DFT results

Ta3RhCo8 (space group P2/m), Nb substituting for Ta (next to 10 Co and 2 Rh), 1 in 6 by DFT-PBEsol -> electronic density of states near the Fermi level (within about 0.4 eV) 1.036 states/eV per atom
Au₁₄ZnIn (space group No. 123), Ag at the Au position (Ag_Au) (site 2 of 5), site fraction 1/28 by optB88-vdW -> electronic density of states near the Fermi level (within about 0.4 eV) 0.312 states/eV per atom
CoNbGe₂ (space group No. 129), neutral Ge interstitial (Geᵢ), 32-site supercell by optPBE-vdW -> electronic density of states near the Fermi level (within about 0.4 eV) 0.640 states/eV per atom
alpha-dicobalt silicide by HISS -> electronic density of states near the Fermi level (within about 0.4 eV) 0.157 states/eV per atom, spin polarisation in the vicinity of the Fermi level 30.31 %, highest spin moment of any atom 1.567 Bohr magnetons